At the r2SCAN+rVV10 level, monoclinic Te5Se (C2) (remark: doubtful: it includes the strain energy of another functional's geometry) shows an enthalpy of mixing ΔH_mix with respect to pure P3121 selenium and P3121 tellurium of -2.279 meV/atom. According to r2SCAN+D3(BJ), monoclinic Te2Se (C2) has an enthalpy of mixing ΔH_mix with respect to pure P3121 selenium and P3121 tellurium of -18.63 meV/atom.